compound & symmetry & method & calculated band gap [eV] \\
\hline
SrLi2SiTe4 & I-42m & DFT-HSE06 & 1.31 \\
orthorhombic Cs$_{2}$ZnSn intermetallic & Cmcm, orthorhombic & DFT-HSE06 & 0.99 \\
monoclinic SrCaTi$_{2}$F$_{10}$ (strontium calcium titanium fluoride) & C2, monoclinic & PBEsol+DMFT & 2.04 \\
CaPb3F8 & Pm-3m & DFT-r2SCAN & 4.84 \\
PbZnSe2 & Cm & DFT-r2SCAN & 1.12 \\
Hf3N & P6322 & HSEsol & 0.00 \\
tetragonal Na$_{2}$BeGeSe$_{4}$ & I-4, tetragonal & HLE17 & 2.36 \\
rhombohedral Zr$_{2}$VRe intermetallic & R-3m, rhombohedral & LDA (VWN) & 0.00 \\
orthorhombic RbNa$_{2}$H$_{3}$ (rubidium sodium hydride) & Immm, orthorhombic & DFT-HSE06 & 4.08 \\
SrMgCdAs2O8 & R3 & DSH & 6.29 \\
tetragonal Ta$_{2}$NbPt intermetallic & P4/mmm, tetragonal & DFT-HSE06 & 0.00 \\
tetragonal B$_{2}$NP & P-4m2, tetragonal & DFT-PBEsol & 1.01 \\